First-principles data

When the gallium antimonide GaSb (F-43m) (under a constant hydrostatic pressure of 4 GPa, in tension along [111], other stresses relaxed, stress and strain counted from the hydrostatic state) is calculated with r2SCAN, the length of the most stretched Ga–Sb bond at 12.5% tensile strain is 2.819 Å, the length of the most stretched Ga–Sb bond at 15% tensile strain is 2.875 Å, the length of the most stretched Ga–Sb bond at 17.5% tensile strain is 2.942 Å, the length of the most stretched Ga–Sb bond at 20% tensile strain is 3.020 Å, the length of the most stretched Ga–Sb bond at 22.5% tensile strain is 3.100 Å and the length of the most stretched Ga–Sb bond at 25% tensile strain is 3.179 Å.

We ran r2SCAN-D4/SMD//B3LYP-D4 with no outer waters and a literature proton hydration energy on the aqueous equilibrium [CeF3(H2O)5]⁺ ⇌ [CeF3(OH)(H2O)3] + H2O + H⁺ (remark: the same calculation in ωB97M-V/SMD missed its lab check; the method's mean absolute error on like measurements is 4.0 log units) and found that its −log₁₀ K_a (T = 25 °C) is 3.3.

When an In atom (bonded to 6 O; 3.81 Å from the defect) at two interstitial H from a split H2 (charge 0; as one H on metal and a hydroxyl; the metals nearest to either H are In at 1.8 Å, In at 2.6 Å, In at 2.6 Å, In at 2.6 Å and In at 2.7 Å) in amorphous In-Ga-Zn oxide (In:Ga:Zn = 4:1:1) is calculated with r2SCAN (remark: such values missed their lab check, which had only other elements; a learned potential made the glass), the nuclear quadrupole interaction constant C_Q(¹¹⁵In) is -114 MHz and the quadrupolar asymmetry parameter η_Q is 0.43.

We ran PBEsol on polar orthorhombic (Pca21) Hf0.75Zr0.25O2 with Sr on 6.25% of the cation sites and compensating vacancies on 3.12% of the O sites (stress-free, one quasi-random Hf23Zr7Sr2O62 cell, uniform polarization reversal with the polar and spacer layers swapping roles) (remark: not checked against measurements) and found that its transition-state energy for polarization switching, relative to the initial polar state is 60.9 meV per formula unit, its energy of the switched state relative to the initial state, with the dopant sites unchanged is 54.2 meV per formula unit and its P_s = ΔP/2 along the c axis is 46.0 μC/cm2.

We ran r2SCAN on an O atom (bonded to 2 In and 2 Zn; to 2 In and 3 Zn without the defect; 2.65 Å from the defect) at an O vacancy (charge +2; the missing O was bonded to 1 In and 3 Zn; nearest metals Zn at 2.0 Å, Zn at 2.1 Å, Zn at 2.5 Å, In at 2.8 Å and In at 2.9 Å) in amorphous In-Zn oxide (In:Zn = 1:2) (remark: not checked against measurements; a learned potential made the glass; includes a lasting rearrangement of the glass; without the cell's charged background, about 0.2 eV higher per unit of positive charge; with the core hole its sign may differ) and found that its O 1s XPS binding energy shift (initial-state approximation) referenced to the mean of all O sites in the defect-free film is 0.32 eV and its initial-state oxygen 1s core-electron binding energy minus that of the same atom without the defect is 0.42 eV.

When a ferroelectric o-phase (Pca21) Hf0.5Zr0.5O2 (001) layer between two grounded Ti-terminated TiN (111) contacts (8 cation planes thick, ordered alloy, rock-salt TiN strained to fit the film, abrupt single-domain model, polarization counted from cubic fluorite, with Pt in place of the metal of the electrode's first plane at its top interface, polarized toward the top interface) is calculated with PBEsol on r2SCAN+rVV10 geometries (remark: not checked against measurements; an electrode reconstructed; the reference film became distorted at an interface), the shift of the electron Schottky barrier at the upper interface relative to the unmodified interface is 2.19 eV.

When the reaction Ni(tmeda)* → Ni(CH3N(CH3)CH2CHN(CH3)CH3)* + H* on Al-terminated NiAl(100) (tmeda: tetramethylethylenediamine) is calculated with rev-vdW-DF2 (remark: this method puts whole depositions too far uphill), the reaction energy for separately adsorbed reactants and products is -0.44 eV.

When the decomposition of chemisorbed or physisorbed HCO to surface-bound CH and O on Hf/N-terminated HfN(100) is calculated with r2SCAN+rVV10//rev-vdW-DF2 (remark: the same calculation in rev-vdW-DF2 missed its lab check), the E_TS − E_IS, with the adsorbed reactant as initial state is 1.31 eV.

When a shorted capacitor of polar (Pca21) Hf0.5Zr0.5O2 (111) between Ir(111) electrodes (6 cation planes thick, ordered alloy, fcc Ir strained to fit the film, abrupt single-domain model, polarization counted from cubic fluorite, with 1/2 O added for each outermost cation at its top interface, polarized toward the top interface, at the interface that the polarization points toward) is calculated with r2SCAN+rVV10 (remark: not checked against measurements), the areal density of O(film)–Ir(electrode) contacts is 15.5 per nm², the d_min(O_film–Ir_electrode) is 1.96 Å, the average length of interfacial contacts between O atoms of the film and Ir atoms of the electrode is 2.16 Å, the areal density of Hf(film)–Ir(electrode) contacts is 13.3 per nm², the d_min(Hf_film–Ir_electrode) is 2.95 Å and the average length of interfacial contacts between Hf atoms of the film and Ir atoms of the electrode is 3.50 Å.

We ran transition-state theory on RPBE with r2SCAN+rVV10's prefactor on isolated W(ads) at step B (triangular microfacet) of Cu(111) (remark: the same calculation in r2SCAN+rVV10 missed its lab check on barriers; the adatom is metastable, as it's lower once it enters or rearranges the surface; functionals disagree on its spin) and found that its k_edge per path for hopping along the step foot (T = 25 °C) is 3.3e+07 s⁻¹, its k_edge per path for hopping along the step foot (T = 100 °C) is 2.9e+08 s⁻¹, its k_edge per path for hopping along the step foot (T = 250 °C) is 3.3e+09 s⁻¹ and its k_edge per path for hopping along the step foot (T = 400 °C) is 1.3e+10 s⁻¹.

We ran LAK on r2SCAN geometries on sodium-doped ZnSe (F-43m) with a dopant concentration of 6.9×10²⁰ atoms/cm³ (3.12% of the zinc replaced) (periodic array of neutral dopants, at the undoped r2SCAN lattice, no spin-orbit coupling) (remark: not checked against measurements) and found that its free-hole density normalized to the dopant density (p/N_dop) is 1.

When ZnO in the NaCl (B1) structure containing 4.17% lithium and 4.17% boron on the metal sites (stress-free, one quasi-random Zn44Li2B2O48 cell) is calculated with r2SCAN+rVV10 (remark: not checked against measurements), the a-axis lattice constant is 4.253 Å.